r2SCAN-D4//PBE0-D3(BJ) predicts that the gas-phase reaction Zr(NMe2)3(StBu) → Zr(NMe2)3 + StBu (remark: not checked against measurements) has a BDE_298 of 366.3 kJ mol⁻¹. CCSD(T)//PBE0-D3(BJ) predicts that the gas-phase reaction BH3 → BH2 + H (remark: not checked against measurements) has a BDE_298 of 438.9 kJ mol⁻¹. r2SCAN-D4//PBE0-D3(BJ) predicts that the gas-phase reaction SiMe(OH)3 → SiMe(OH)2 + OH (remark: not checked against measurements) has a BDE_298 of 542.7 kJ mol⁻¹. PBE0-D3(BJ) predicts that the gas-phase reaction Ta(iPr)F4 → TaF4 + iPr has a BDE_298 of 249.4 kJ mol⁻¹ and a ΔrS(298 K, 1 bar) of 179 J/(mol K). ωB97M-V//PBE0-D3(BJ) gives the gas-phase reaction Al(nBu)Cl2 → AlCl2 + nBu (remark: not checked against measurements) a BDE_298 of 345.9 kJ mol⁻¹, a reaction Gibbs free energy at 298 K and 1 bar of 288 kJ mol⁻¹, a reaction Gibbs free energy at 500 K and 1 bar of 247 kJ mol⁻¹ and a reaction Gibbs free energy at 700 K and 1 bar of 206 kJ mol⁻¹. PBE0-D3(BJ) gives the gas-phase reaction MgCl(SMe) → MgCl + SMe (remark: not checked against measurements) a BDE_298 of 293.6 kJ mol⁻¹ and a ΔrS(298 K, 1 bar) of 135 J/(mol K). r2SCAN-D4//PBE0-D3(BJ) gives the gas-phase reaction InHMe2 → InHMe + Me (remark: not checked against measurements) a BDE_298 of 241.5 kJ mol⁻¹. CCSD(T)//PBE0-D3(BJ) predicts that the gas-phase reaction WO2(OtBu)2 → WO2(OtBu) + OtBu (remark: not checked against measurements) has a BDE_298 of 465.8 kJ mol⁻¹. r2SCAN-D4//PBE0-D3(BJ) predicts that the gas-phase reaction Ge(NMe2)3(OiPr) → Ge(NMe2)2(OiPr) + NMe2 (remark: not checked against measurements) has a BDE_298 of 266.5 kJ mol⁻¹. CCSD(T)//PBE0-D3(BJ) gives the gas-phase reaction RhI2 → RhI + I (remark: not checked against measurements; a ground state's spin is unsure; spin-orbit coupling is treated only roughly; a large T1 diagnostic; the program warned about an electronic state) a BDE_298 of 181.3 kJ mol⁻¹. CCSD(T)//PBE0-D3(BJ) predicts that the gas-phase reaction GeCl3(dmp) → GeCl3 + dmp (dmp: 3-dimethylaminopropyl) (remark: not checked against measurements) has a BDE_298 of 343.6 kJ mol⁻¹. ωB97M-V//PBE0-D3(BJ) gives the gas-phase reaction Al(CH2Ph)Cl2 → AlCl2 + CH2Ph (remark: not checked against measurements) a BDE_298 of 300.6 kJ mol⁻¹, a reaction Gibbs free energy at 298 K and 1 bar of 249 kJ mol⁻¹, a reaction Gibbs free energy at 500 K and 1 bar of 210 kJ mol⁻¹ and a reaction Gibbs free energy at 700 K and 1 bar of 172 kJ mol⁻¹. r2SCAN-D4//PBE0-D3(BJ) predicts that the gas-phase reaction Zn(dmae)2 → Zn(dmae) + dmae (dmae: 2-dimethylaminoethoxo) (remark: not checked against measurements) has a BDE_298 of 369.9 kJ mol⁻¹. ωB97M-V//PBE0-D3(BJ) gives the gas-phase reaction HfI3 → HfI2 + I (remark: not checked against measurements; spin-contaminated) a BDE_298 of 329.8 kJ mol⁻¹, a reaction Gibbs free energy at 298 K and 1 bar of 296 kJ mol⁻¹, a reaction Gibbs free energy at 500 K and 1 bar of 272 kJ mol⁻¹ and a reaction Gibbs free energy at 700 K and 1 bar of 248 kJ mol⁻¹. ωB97M(2)//PBE0-D3(BJ) predicts that the gas-phase reaction In(NMe2)2(OiPr) → In(NMe2)2 + OiPr (remark: not checked against measurements) has a BDE_298 of 315.0 kJ mol⁻¹. PBE0-D3(BJ) gives the gas-phase reaction GeF3Cl → GeF3 + Cl a BDE_298 of 384.6 kJ mol⁻¹ and a ΔrS(298 K, 1 bar) of 139 J/(mol K). ωB97M-V//PBE0-D3(BJ) predicts that the gas-phase reaction SiMe3(NH2) → SiMe2(NH2) + Me has a BDE_298 of 390.4 kJ mol⁻¹, a reaction Gibbs free energy at 298 K and 1 bar of 342 kJ mol⁻¹, a reaction Gibbs free energy at 500 K and 1 bar of 310 kJ mol⁻¹ and a reaction Gibbs free energy at 700 K and 1 bar of 277 kJ mol⁻¹. CCSD(T)//PBE0-D3(BJ) predicts that the gas-phase reaction ScCl3(NHMe2) → ScCl3 + HNMe2 (remark: not checked against measurements) has a BDE_298 of 187.5 kJ mol⁻¹. PBE0-D3(BJ) gives the gas-phase reaction W(OiPr)5 → W(OiPr)4 + OiPr (remark: not checked against measurements) a BDE_298 of 321.1 kJ mol⁻¹ and a ΔrS(298 K, 1 bar) of 188 J/(mol K). PBE0-D3(BJ) predicts that the gas-phase reaction Mo(iPrCp)2H2 → Mo(iPrCp)H2 + iPrCp (remark: not checked against measurements; a ground state's spin is unsure) has a BDE_298 of 477.3 kJ mol⁻¹ and a ΔrS(298 K, 1 bar) of 266 J/(mol K). r2SCAN-D4//PBE0-D3(BJ) gives the gas-phase reaction AlBr3(SMe2) → AlBr3 + Me2S (remark: this method missed its lab check) a BDE_298 of 122.5 kJ mol⁻¹. ωB97M-V//PBE0-D3(BJ) predicts that the gas-phase reaction Sb(vinyl)3 → Sb(vinyl)2 + vinyl (remark: not checked against measurements) has a BDE_298 of 266.1 kJ mol⁻¹, a reaction Gibbs free energy at 298 K and 1 bar of 216 kJ mol⁻¹, a reaction Gibbs free energy at 500 K and 1 bar of 181 kJ mol⁻¹ and a reaction Gibbs free energy at 700 K and 1 bar of 146 kJ mol⁻¹. PBE0-D3(BJ) gives the gas-phase reaction TeI2 → TeI + I (remark: spin-orbit coupling is treated only roughly) a BDE_298 of 153.5 kJ mol⁻¹ and a ΔrS(298 K, 1 bar) of 113 J/(mol K). CCSD(T)//PBE0-D3(BJ) predicts that the gas-phase reaction IrCp(C2Me2)(CO) → IrCp(CO) + butyne (C2Me2: 2-butyne, butyne: 2-butyne) (remark: not checked against measurements; a ground state's spin is unsure) has a BDE_298 of 245.9 kJ mol⁻¹. PBE0-D3(BJ) predicts that the gas-phase reaction Te(SiMe3)2 → Te(SiMe3) + SiMe3 (remark: spin-orbit coupling is treated only roughly) has a BDE_298 of 283.9 kJ mol⁻¹ and a ΔrS(298 K, 1 bar) of 184 J/(mol K). ωB97M-V//PBE0-D3(BJ) gives the gas-phase reaction ZrCp2Me2 → ZrCpMe2 + Cp (remark: not checked against measurements) a BDE_298 of 432.5 kJ mol⁻¹, a reaction Gibbs free energy at 298 K and 1 bar of 359 kJ mol⁻¹, a reaction Gibbs free energy at 500 K and 1 bar of 312 kJ mol⁻¹ and a reaction Gibbs free energy at 700 K and 1 bar of 265 kJ mol⁻¹. CCSD(T)//PBE0-D3(BJ) gives the gas-phase reaction GaCl2 → GaCl + Cl (remark: not checked against measurements) a BDE_298 of 181.0 kJ mol⁻¹. ωB97M(2)//PBE0-D3(BJ) gives the gas-phase reaction TeH(NCO) → TeH + NCO (remark: not checked against measurements; spin-orbit coupling is treated only roughly) a BDE_298 of 242.3 kJ mol⁻¹. r2SCAN-D4//PBE0-D3(BJ) gives the gas-phase reaction AuMe3(NCMe) → AuMe3 + MeCN (NCMe: acetonitrile) (remark: this method missed its lab check) a BDE_298 of 86.5 kJ mol⁻¹. ωB97M(2)//PBE0-D3(BJ) gives the gas-phase reaction ZrF(OMe)3 → Zr(OMe)3 + F (remark: not checked against measurements) a BDE_298 of 642.4 kJ mol⁻¹. PBE0-D3(BJ) gives the gas-phase reaction ScCp2H → ScCp2 + H (remark: not checked against measurements) a BDE_298 of 270.0 kJ mol⁻¹ and a ΔrS(298 K, 1 bar) of 122 J/(mol K). ωB97M(2)//PBE0-D3(BJ) predicts that the gas-phase reaction Nb(O)Me3 → Nb(O)Me2 + Me (remark: not checked against measurements; a structure keeps a stray imaginary mode) has a BDE_298 of 305.5 kJ mol⁻¹.